First-principles data

* ThSe2 (Pnma): strained cells' stresses (r2SCAN+rVV10) longitudinal modulus, as AMSET was given it 131 GPa
* 3R-ZrCl$_{2}$ (R3m, #160): strained cells' stresses (r2SCAN+rVV10) longitudinal modulus, as AMSET was given it 74 GPa
* monoclinic In2 Se4 Te1 (C2/m, #12), temperature: 300, bands: hse06, carriers: electrons, doping: 19: strained cells' stresses (r2SCAN+rVV10) longitudinal modulus, as AMSET was given it 39 GPa
* orthorhombic Co1 P1 Se1 (Pbca, #61), temperature: 600, carriers: holes, doping: 19: strained cells' stresses (r2SCAN+rVV10) longitudinal modulus, as AMSET was given it 299 GPa
* rhombohedral Bi2 S1 Se2 (R-3m, #166): strained cells' stresses (r2SCAN+rVV10) longitudinal modulus, as AMSET was given it 62 GPa
* wurtzstannite Cu$_{2}$CdGeS$_{4}$, temperature: 300, carriers: holes, doping: 19: r2SCAN meta-GGA longitudinal modulus, as AMSET was given it 112 GPa
* hexagonal As1 Ca1 Rb1 (P6$_{3}$/mmc, #194), temperature: 900, bands: hse06, carriers: holes, doping: 19: strained cells' stresses (r2SCAN+rVV10) longitudinal modulus, as AMSET was given it 65 GPa
* tetragonal Ag1 In1 S4 Zn2 (I-42m, #121): strained cells' stresses (r2SCAN) longitudinal modulus, as AMSET was given it 101 GPa
* monoclinic Al1 Bi3 S6 (P2$_{1}$/m, #11), temperature: 600, bands: hse06, carriers: holes, doping: 19: strained cells' stresses (r2SCAN+rVV10) longitudinal modulus, as AMSET was given it 80 GPa
* tetragonal Ge2 O6 Ti1 (P4$_{2}$/mnm, #136), temperature: 900, bands: hse06, carriers: holes, doping: 19: strained cells' stresses (r2SCAN+U) longitudinal modulus, as AMSET was given it 429 GPa
* monoclinic P6 S18 Zn4 (C2/m, #12): strained cells' stresses (r2SCAN+rVV10) longitudinal modulus, as AMSET was given it 31 GPa
* monoclinic La2 Mg1 O6 Pt1 (P2$_{1}$/c, #14): strained cells' stresses (r2SCAN) longitudinal modulus, as AMSET was given it 253 GPa
* half-Heusler LiGaSi: strained cells' stresses (r2SCAN) longitudinal modulus, as AMSET was given it 143 GPa
* spinel CdIn$_{2}$S$_{4}$: strained cells' stresses (r2SCAN+rVV10) longitudinal modulus, as AMSET was given it 109 GPa
* cubic Cu1 Li2 Sb1 (F-43m, #216): strained cells' stresses (r2SCAN+rVV10) longitudinal modulus, as AMSET was given it 114 GPa
* orthorhombic Sb1 Se2 (Cmc2$_{1}$, #36): strained cells' stresses (r2SCAN+rVV10) longitudinal modulus, as AMSET was given it 48 GPa
* orthorhombic Ge1 Li2 Te3 (Cmc2$_{1}$, #36): strained cells' stresses (r2SCAN) longitudinal modulus, as AMSET was given it 36 GPa
* monoclinic Bi1 Sc1 Te3 (P2/m, #10), temperature: 600, bands: hse06, carriers: electrons, doping: 19: strained cells' stresses (r2SCAN+rVV10) longitudinal modulus, as AMSET was given it 54 GPa
* triclinic Ge1 Se3 Tl2 (P-1, #2): strained cells' stresses (r2SCAN+rVV10) longitudinal modulus, as AMSET was given it 32 GPa
* CdI2-type SiS$_{2}$, temperature: 600, carriers: holes, doping: 19: strained cells' stresses (r2SCAN+rVV10) longitudinal modulus, as AMSET was given it 89 GPa
* tetragonal Cd1 Ge2 P4 Zn1 (I-4, #82): strained cells' stresses (r2SCAN) longitudinal modulus, as AMSET was given it 140 GPa
* monoclinic In2 S1 Te2 (Cc, #9), temperature: 600, bands: hse06, carriers: electrons, doping: 19: strained cells' stresses (r2SCAN+rVV10) longitudinal modulus, as AMSET was given it 39 GPa
* tetragonal Ga4 Ge1 Sb2 Te1 (I-42m, #121), temperature: 600, carriers: electrons, doping: 19: strained cells' stresses (r2SCAN+rVV10) longitudinal modulus, as AMSET was given it 99 GPa
* monoclinic Cd1 Ge1 O3 (C2/c, #15): strained cells' stresses (r2SCAN) longitudinal modulus, as AMSET was given it 162 GPa
* Al2CS (I-42d): strained cells' stresses (r2SCAN) longitudinal modulus, as AMSET was given it 221 GPa
* HgIn4P4S (I-4), temperature: 900, bands: hse06, carriers: holes, doping: 19: strained cells' stresses (r2SCAN) longitudinal modulus, as AMSET was given it 104 GPa
* trigonal Bi2 Ca2 Se5 (P-3m1, #164): strained cells' stresses (r2SCAN+rVV10) longitudinal modulus, as AMSET was given it 71 GPa
* Lu2CdSe4 (Fd-3m): strained cells' stresses (r2SCAN+rVV10) longitudinal modulus, as AMSET was given it 90 GPa
* monoclinic As1 P3 Si2 Zn2 (C2, #5), temperature: 600, bands: hse06, carriers: holes, doping: 19: strained cells' stresses (r2SCAN) longitudinal modulus, as AMSET was given it 165 GPa
* monoclinic Ag2 Ga2 S3 Se1 (C2, #5): strained cells' stresses (r2SCAN) longitudinal modulus, as AMSET was given it 90 GPa
* Cs2CdSnTe4 (I-42m): strained cells' stresses (r2SCAN+rVV10) longitudinal modulus, as AMSET was given it 33 GPa
* chalcopyrite MgSnP$_{2}$: strained cells' stresses (r2SCAN) longitudinal modulus, as AMSET was given it 102 GPa